Calculated properties

| Compound | Case | Theory | Remark | Result |
|---|---|---|---|---|
| reaction 1/3 AlH3(N(CH3)3)(g) + 1/3 [CuI]3(g) → Cu(s) + 1/3 AlI3(g) + 1/3 N(CH3)3(g) + 1/2 H2(g) | - | RPBE//rev-vdW-DF2 | this method missed its lab check, putting depositions too far uphill | electronic energy change of the reaction, ΔE -0.60 eV; reaction free energy at 200 °C with each gas at 1 bar -0.85 eV; reaction free energy at 300 °C with each gas at 1 bar -0.90 eV; reaction free energy at 400 °C with each gas at 1 bar -0.94 eV |
| the reaction Ru(PhEt)(chd)* → Ru(PhEt)* + chd* on Ru(0001) precovered with 3.8 NH per nm² | 1.59 nm² cell, PhEt: ethylbenzene, chd: 1,3-cyclohexadiene | harmonic transition-state theory on optB88-vdW//rev-vdW-DF2 | the same calculation in rev-vdW-DF2 missed its lab check on clean surfaces' barriers; the path may rise further; only an estimate, as no saddle converged; may be too fast, as any rise to the separated fragments isn't counted | log10 k_f(200 °C) in s⁻¹ -5.7; log10 k_f(300 °C) in s⁻¹ -2.7; log10 k_f(400 °C) in s⁻¹ -0.6; log10 of the reactive sticking coefficient at 300 °C, neglecting site blocking by the layer -9.7 |